Computed values

r2SCAN+U gives α-ferrous sulfate(1 1 0) surface (half a layer of Fe termination above O) a magnetic moment within the atomic spheres of the uppermost Fe atoms of 3.37 μ_B.
DFT (r2SCAN) gives Cu2Ag2TeO6(0 0 1) surface (space group C2/m) (half a layer of Ag termination above 2 O) a magnetic moment within the atomic spheres of the uppermost Cu atoms of 0.65 μ_B.